amorphous HfO$_{2}$ film surface with an areal OH density of 6.7/nm², HfCl4 adsorbed on a full inhibitor layer of benzoic acid (bound by PhCOOH + OH* → C7H5O2* + H2O; 5.0 per nm²), less one molecule per cell,, supercell area 1.19 nm², p$_{gas}$ = 10 Pa | transition-state theory on HSE06-D3(BJ)//r2SCAN+rVV10 (remark: not checked against measurements; one patch of a glass that a learned potential made; with estimated vibrations) | log10 θ$_{eq}$ of the intact molecule at 250 °C, neglecting reactions -7.1
amorphous SiO$_{2}$ film surface with an areal OH density of 4.1/nm², bis(N,N'-diisopropylacetamidinato)cobalt adsorbed on a full inhibitor layer of (dimethylamino)trimethylsilane (bound by SiMe3(NMe2) + H* → SiC3H9* + C2H7N; 2.8 per nm²), supercell area 1.45 nm², p$_{gas}$ = 10 Pa | transition-state theory on optB88-vdW//r2SCAN+rVV10 (remark: not checked against measurements; one patch of a glass that a learned potential made; the slab has a lower form; with estimated vibrations) | log10 θ$_{eq}$ of the intact molecule at 250 °C, neglecting reactions -5.6
bare TiN(100) surface, reaction Mo(CO)6 → MoC6O6* (in which its C bonds to the surface's N), 1.16 nm² periodic slab model | r2SCAN+rVV10 | length of the new C-N bond in the product 1.39 Å
bare (110) face of tungsten, reaction HfCl4 → HfCl3* + Cl* at a full inhibitor layer of CF3C2H4SH (bound by CF3C2H4SH → C3H4SF3* + ½ H2; 6.1 per nm²), supercell area 1.48 nm², p$_{gas}$ = 10 Pa | transition-state theory on optB88-vdW//r2SCAN+rVV10 (remark: not checked against measurements; a higher saddle may lie on the way; an inhibitor lifts off the surface, over an unknown barrier; from a constrained structure, not a true saddle; includes a rearrangement of the surface; the inhibitors move aside, over an unknown barrier; the top may be a constrained point on the way into the layer; with estimated vibrations) | Arrhenius activation energy of the reaction from the adsorbed state at 250 °C 3.17 eV | lg(k/s⁻¹) for the reaction starting from the adsorbed state, 250 °C -19.3 | log10 of the reaction probability at 250 °C -32.6